Mn2AlGaN in P4/mmm / rSCAN / density of states within about 0.2 eV of the Fermi level 0.564 states/eV per atom / spin polarisation near the Fermi level -18.00 % / largest spin moment on one atom 3.015 μB
LaPtGaSi in Cmcm, no. 63 / rev-vdW-DF2 / density of states within about 0.2 eV of the Fermi level 0.425 states/eV per atom
NiAl2 in C2/m, no. 12, +1.5% isotropic strain within the (100) plane / r2SCAN meta-GGA / density of states within about 0.2 eV of the Fermi level 0.370 states/eV per atom / energy relative to the unstrained cell 4.610 meV/atom / mean in-plane stress, positive in tension 3.731 GPa
RuCo3Pt2Ni2 in P-4m2, at 4 GPa / HSE06 hybrid DFT / density of states within about 0.2 eV of the Fermi level 0.292 states/eV per atom / spin polarisation near the Fermi level -13.88 % / largest spin moment on one atom 2.236 μB
ZnNi5 in Cmmm, +3% uniaxial strain along [100], other dimensions held / HSE06 hybrid DFT / density of states within about 0.2 eV of the Fermi level 0.353 states/eV per atom / spin polarisation near the Fermi level -40.41 % / largest spin moment on one atom 0.822 μB
La3Pt2N3P2 in I4/mmm, on the lattice of La3Ni2N3P2 / vdW-DF2 / density of states within about 0.2 eV of the Fermi level 0.334 states/eV per atom
InGeSb in P63mc, no. 186 / HSE06 hybrid DFT / density of states within about 0.2 eV of the Fermi level 0.355 states/eV per atom
RhCu2Al4 in Cmmm, no. 65 / MS2 / density of states within about 0.2 eV of the Fermi level 0.248 states/eV per atom
α-ditantalum carbide, -4.5% isotropic strain within the (10-10) plane / WC / density of states within about 0.2 eV of the Fermi level 0.257 states/eV per atom
Hf2Ti2Cu3 in P3m1, no. 156 / DFT (PBEsol) / density of states within about 0.2 eV of the Fermi level 1.235 states/eV per atom
USbSe in P4/nmm / DFT (PBEsol) / density of states within about 0.2 eV of the Fermi level 2.083 states/eV per atom / spin polarisation near the Fermi level 83.36 % / shear modulus (Hill average) 39.79 GPa / Young's modulus (Hill average) 102.7 GPa / elastic constant C11 129.8 GPa / elastic constant C12 109.4 GPa
AuPd4 in R-3m / r2SCAN meta-GGA / density of states within about 0.2 eV of the Fermi level 1.672 states/eV per atom / energy relative to the I4/mmm structure 12.13 meV/atom
TiPt in P4/nmm, no. 129 / MS2 / density of states within about 0.2 eV of the Fermi level 1.037 states/eV per atom / mean Fermi velocity 3.401 10⁵ m/s
Sc2InB2N5 in R3m, at 1.5 GPa / optB88-vdW / density of states within about 0.2 eV of the Fermi level 0.408 states/eV per atom
TiNi2Ga in P4/mmm, +0.8% biaxial strain in the (001) plane / MS1 / density of states within about 0.2 eV of the Fermi level 0.727 states/eV per atom / mean Fermi velocity 2.953 10⁵ m/s / energy relative to the unstrained cell 0.955 meV/atom / mean in-plane stress, positive in tension 1.569 GPa
MnCo2Ga3 in P4/mmm, no. 123 / DFT (PBEsol) / density of states within about 0.2 eV of the Fermi level 0.429 states/eV per atom / spin polarisation near the Fermi level -6.25 % / shear modulus (Hill average) 78.81 GPa / Young's modulus (Hill average) 205.7 GPa / elastic constant C11 289.6 GPa / elastic constant C12 107.3 GPa
NpPSe in P4/nmm / DFT-LDA / density of states within about 0.2 eV of the Fermi level 2.169 states/eV per atom / spin polarisation near the Fermi level 88.86 % / largest spin moment on one atom 3.108 μB
SrEuAg2Cu2Ge4 in C222, no. 21 / HSEsol / density of states within about 0.2 eV of the Fermi level 0.279 states/eV per atom / spin polarisation near the Fermi level 5.99 % / largest spin moment on one atom 6.924 μB
Fe2WCSn in P4/mmm, no. 123, -2% isotropic strain within the (001) plane / BLYP / density of states within about 0.2 eV of the Fermi level 0.609 states/eV per atom / spin polarisation near the Fermi level -38.31 % / largest spin moment on one atom 1.804 μB
Sc4RhPd2Ga in R-3m, no. 166 / r2SCAN meta-GGA / density of states within about 0.2 eV of the Fermi level 0.482 states/eV per atom
Cs2CuTe2 in C2/m, no. 12, with the lattice vectors of Cs2PdTe2 / r2SCAN meta-GGA / density of states within about 0.2 eV of the Fermi level 0.434 states/eV per atom
Sc2ZrTiCo4 in P4/mmm, +3.6% biaxial strain in the (100) plane / BEEF-vdW / density of states within about 0.2 eV of the Fermi level 0.506 states/eV per atom / spin polarisation near the Fermi level 53.96 % / largest spin moment on one atom 0.965 μB
La2Ir3InSi4 in P-4m2, no. 115, under 1.5 GPa pressure / DFT (PBEsol) (remark: doubtful) / density of states within about 0.2 eV of the Fermi level 0.624 states/eV per atom
U2RhC2 in I4/mmm, no. 139 / PBEsol+SOC (remark: doubtful) / density of states within about 0.2 eV of the Fermi level 2.089 states/eV per atom / largest spin moment on one atom 0.438 μB / largest orbital moment on one atom, in size 0.401 μB